Calculated properties

La on the Hf sublattice paired with a missing O atom at the 180° ferroelectric domain wall on (110) in polar orthorhombic (Pca2₁) Hf0.5Zr0.5O2, polar layers in register with the tetragonal pattern reversed, cation planes alternating along c, +1 charge state, complex at non-polar parent-cell coordinates (0, 0, 0) and (0.25, -0.25, -0.25), 3-fold O site, one defect per 74 Å² wall area, wall motion with O crossing the cation layer plane / r2SCAN on r2SCAN+rVV10 geometries (remark: not checked against measurements; the defect changes its form as the wall passes; a layer can be half reversed, so the wall's places are only nominal; the wall slides freely from some places; depends on the cell's width; uncorrected for its images' field, which can attract the wall) / overall activation energy for the domain wall to cross the defect, easier direction 1.014 eV / highest overall energy barrier for domain-wall motion past the defect in the harder direction 1.463 eV
HfO2(-111) (monoclinic, fluorinated, 18.3 F/nm²), one impact of a neutral 25 eV Br atom, normal incidence, b(F) = 1.14 Å and b(Hf) = 1.30 Å, with F 1.0 Å above and Hf 0.5 Å below the top, Ts = 0 K, taken at maximum projectile force / r2SCAN+rVV10 on r2SCAN geometries (remark: not checked against measurements; one trajectory, not a mean) / potential energy U, with U = 0 for the slab at rest and the projectile infinitely far away 11.17 eV
Sc-site Ru at the commensurate Al3Sc(111)/TiN(111) heterointerface, N-terminated on the TiN side, solute at the most open of the Sc sites, 0.87 nm² of interface per solute, matching 1:4 surface unit cells, rotated 0°, TiN at -3.4% and -3.4% strain / r²SCAN (remark: not checked against measurements; an idealized interface, with no sites tried inside the TiN) / solute segregation energy, referenced to a substitutional site in bulk Al3Sc (negative values favour segregation) -0.44 eV
a free-standing (010) film of 6 cation layers cut from antipolar orthorhombic (Pbca) Hf0.5Zr0.5O2, indexed on a 10.0 × 5.2 × 5.1 Å cell, Hf and Zr in alternate planes, with 2 × (O replaced by 2 F) on each face per 51 Å² cell / one-shot HSE06 on r2SCAN+rVV10 orbitals and geometries (remark: not checked against measurements) / surface energy per unit area (mean of both faces, relative to the crystal and free HF and H2O at 0 K) -0.1 J m⁻² / energy measured from bulk monoclinic (P21/c) and reservoirs of free HF and H2O at 0 K 28.0 meV per cation / polymorph energy of the bulk from which the slab was cut, measured from the monoclinic (P21/c) bulk 54.8 meV per cation
TaAs (space group I4_1md, No. 109), freestanding 1.17 nm thick membrane with (001) surface orientation, made, asymmetric slab of 8 atomic layers, ordered F adlayer (8.4 atoms/nm²) on the Ta-terminated top surface / r²SCAN / relaxed interlayer distance between layers 1 and 2 from the top 0.917 Å / relaxed interlayer distance between layers 2 and 3 from the top 1.986 Å / relaxed interlayer distance between layers 3 and 4 from the top 0.979 Å
SiH2I2* scission to SiH2I* + I* on Si-terminated IrSi (011) (axis convention b < a < c) precovered by 19.1 Ir nm⁻², 1.57 nm² of surface per periodic cell / harmonic transition-state theory on optB88-vdW//rev-vdW-DF2 (remark: the same calculation in rev-vdW-DF2 missed its lab check on clean surfaces' barriers; it may split as it lands; the surface itself rearranges; the saddle is mainly another motion than the bond's breaking) / log10(kf/s⁻¹) at 200 °C 9.0 / log10(kf/s⁻¹) at 300 °C 9.6 / log10(kf/s⁻¹) at 400 °C 10.1
tetragonal ZrO2:Ge,Ti (P42/nmc, 3.12% Ge and 3.12% Ti relative to all cations), stress-free, Zr30GeTiO64 SQS supercell, one configuration / r2SCAN+rVV10 (remark: this method missed its lab check) / total energy difference with respect to the polar Pca2_1 polymorph -3.7 meV per formula unit
surface reaction MoOCl4(a) → MoOCl3(a) + Cl(a) on the Si termination of Mo3Si(110) in the presence of 8.9 preadsorbed Si atoms per nm², 1.35 nm² of surface per periodic cell / rev-vdW-DF2 (remark: this method missed its lab check on clean surfaces' barriers; no saddle, as the path falls straight to the products; the top lies below the separated reactants or products) / maximum energy along the proposed reaction path, relative to the gas-phase reactant -2.06 eV
Br-substituted H/4H-SiC(000-1) (one H atop each outermost C, 9.2 H per nm² replaced), reaction H(surface) + HBr(g) → Br(surface) + H2(g), simulation cell with a 0.98 nm² cross-section parallel to the surface / rev-vdW-DF2//r2SCAN+rVV10 (remark: r2SCAN+rVV10 missed its lab check on metals; a rebuilt layer, which a real surface needn't reach; on the hexagonally stacked one of this polytype's two terraces) / mean reaction energy between zero coverage and this coverage 1.15 eV / avg. reaction energy, initial coverage 6.1 nm⁻², final coverage as stated 2.03 eV
baddeleyite (ZrO2), (Ta_{Zr} + H_{i}) complex, charge +1, spin 1/2, about C1 symmetry, nucleus: Ta with 7 O at 2.06 to 2.20 Å and 1 H at 2.36 Å, part of the defect and with the most spin / DD-PBE0 on HSE06 geometries (remark: transition-metal guests' couplings missed their lab check; this charge is never the stable one; the orbital term is left out, and may be large; the isotropic part lacks core polarization) / ¹⁸¹Ta anisotropic hyperfine parameter b (A∥ = a + 2b) -65.6 MHz
alpha-quartz SiO2 (space group P3_221, No. 154), (Al_{Si} + Na_{i}) complex, charge +1, spin 1/2, about C1 symmetry, nucleus: Al with 4 O at 1.68 to 1.81 Å, part of the defect, 1.81 Å from the atom with the most spin / HSE (remark: HSE06, which gave the structure, may spread the hole too far; the isotropic part lacks core polarization) / ²⁷Al isotropic hyperfine coupling constant -28.4 MHz / ²⁷Al dipolar hyperfine coupling b (A∥ = a_iso + 2b) 0.68 MHz
bare Ru(0001) surface, one impact of a neutral 25 eV O atom, normal impact on a slab at 0 K, aimed 0.1 Å away from the topmost Ru, with a top Ru atom 0.10 Å off the incident axis and another Ru, 2.0 Å deep, 1.48 Å off it, taken when the force acting on the projectile is strongest / r²SCAN (remark: not checked against measurements; the pseudopotentials make the closest collision's repulsion too high; one trajectory, not a mean) / potential energy U, with U = 0 for the slab at rest and the projectile infinitely far away 21.88 eV
the aqueous cleavage of the Si-O bond of SiH2(SiH3)-OH (a cluster model of silicon) by acid hydrolysis with H3O⁺, 3 further explicit waters, etchant at 1 mol/L, associative path / r2SCAN-D4/SMD//B3LYP-D4 (remark: this method missed its lab check; in ωB97M-V/SMD it lies below a neighboring minimum, so is no barrier from that side; probably too high, as the hydronium must stay beside the bond) / Gibbs energy of activation for TS1 measured from the separated reactants (Si-O formation and H transfer, 25 °C) 37.5 kJ/mol / ΔG(TS2, Si–O cleavage + H transfer) vs. separated reactants at 25 °C 44.6 kJ/mol
amorphous oxide of In and Ga in the atomic ratio 1:2, Ga atom (bonded to 4 O; to 6 O without the defect; 2.28 Å from the defect) at an O vacancy holding two H (charge 0; as two H on metals; the missing O was bonded to 3 Ga; nearest metals Ga at 1.9 Å, Ga at 2.3 Å, Ga at 2.7 Å, Ga at 3.0 Å and Ga at 3.3 Å) / LAK on r2SCAN geometries (remark: such values missed their lab check; a learned potential made the glass; includes a lasting rearrangement of the glass) / quadrupole interaction constant C_Q of the ⁷¹Ga nucleus 23.6 MHz
amorphous 2:3:1 indium-gallium-zinc oxide, O atom (bonded to 2 In, 1 Ga and 1 Zn at 1.93 to 2.19 Å), sample 3, generated by quenching, no defect introduced / r²SCAN (remark: such values missed their lab check; a learned potential made the glass) / C_Q(¹⁷O) -2.62 MHz / electric field gradient asymmetry parameter 0.77
amorphous 3:1:1 indium-gallium-zinc oxide, O atom (bonded to 4 In; 3.56 Å from the defect) at an O vacancy (charge 0; the missing O was bonded to 1 In and 2 Ga; nearest metals In at 1.5 Å, Ga at 1.6 Å, Ga at 2.4 Å, Zn at 2.7 Å and In at 3.4 Å) / LAK on r2SCAN geometries (remark: such values missed their lab check; a learned potential made the glass) / C_Q(¹⁷O) 1.29 MHz
sublimation 1/2 Mg2(C10H18N2P)4(s) → MgC20H36N4P2(g) (C10H18N2P has SMILES CC(C)(C)c1n[n-]c(C(C)(C)C)p1), molecular solid, space group P21/c, 2 f.u. per primitive cell, ordered approximation to the disordered crystal / PBE0-D4//rev-vdW-DF2 (remark: the same calculation in rev-vdW-DF2 missed its lab check on differences between like compounds) / ΔE_sub (static, no vibrations) 210.8 kJ/mol / Δ_subH at 298 K (approximated by static Δ_subE − 2RT) 205.9 kJ/mol
GaAs, (Ga_{As} + Si_{As}) complex, charge +1, spin 1, about Cs symmetry, nucleus: As with 4 Ga at 2.45 to 2.48 Å, 3.88 Å from the atom with the most spin, mean of 2 alike / HSE (remark: the ground state is unsure; the isotropic part lacks core polarization; in a test radical the isotropic part was over 25% off the all-electron value) / Fermi contact hyperfine constant of ⁷⁵As 11.3 MHz / b(⁷⁵As) (anisotropic hf term, A∥ = a + 2b) 7.57 MHz
clean rutile SnO2(110), ordered monolayer of the thiol C11H24OS (R-SH → RS* + H*, R = 11-hydroxyundecyl, H* on a surface anion), surface density 3.11 molecules per nm², 2 in each cell / optB88-vdW on rev-vdW-DF2 geometries (remark: this kind of calculation missed its lab check; sensitive to the slab's thickness; such changes were mostly too negative) / surface-dipole contribution to the work function change on coating (vacuum-level step, no band bending) -1.48 eV
interstitial O near the a-HfO2/a-InGaZn4O7 interface, 0.5 Å inside a-InGaZn4O7 from interface 1, coordinated by 2 O (q = +2) or by 2 Hf and 1 Zn (q = -2) / HISS (remark: one site in one model; the defect moves or rebonds away from this site; its depth differs with its charge; the same calculation in HSE06 missed its lab check) / thermodynamic transition level ε(+2/0) relative to the valence band maximum of amorphous InGaZn4O7 1.43 eV
ZrC (space group Fm-3m), Ag on C's site, rich limits set by the pure elements or spontaneous vacancies, ignoring other compounds / optB86b-vdW on r2SCAN geometries (remark: not checked against measurements) / solution energy of Ag under Zr-rich conditions, relative to bulk Ag 3.22 eV / solution energy of Ag under C-rich conditions, relative to bulk Ag 4.40 eV
6-layer WS2 film with stacking AbA BcB AbA CaC AbA BcB, lettered from the bottom, registry given bottom first, anions in caps / rev-vdW-DF2 (remark: not checked against measurements) / lattice parameter fixed to that of the isolated monolayer 3.170 Å / potential step (top vacuum minus bottom vacuum) -61.0 mV / 2D electric polarization along the upward surface normal -0.540 pC/m
vacancy-compensated Gd-doped HfO2 (monoclinic, P21/c) with 6.25% Gd on cation sites and 1.56% vacancies on O sites, in-plane lattice fixed to the polar phase's (111) plane at -2% biaxial strain, most stable orientation of this phase, one Hf30Gd2O63 special quasirandom structure / GGA-PBEsol (remark: not checked against measurements; the monoclinic phase is strongly distorted) / energy referenced to the polar Pca21 film -4.2 meV per formula unit
amorphous oxide of In and Zn in the atomic ratio 1:1, O atom (bonded to 1 In and 3 Zn; 3.53 Å from the defect) at an O vacancy (charge +2; the missing O was bonded to 2 In and 2 Zn; nearest metals In at 2.2 Å, Zn at 2.3 Å, Zn at 2.5 Å, In at 2.7 Å and Zn at 2.9 Å) / LAK on r2SCAN geometries (remark: such values missed their lab check; a learned potential made the glass; includes a lasting rearrangement of the glass) / C_Q(¹⁷O) -2.56 MHz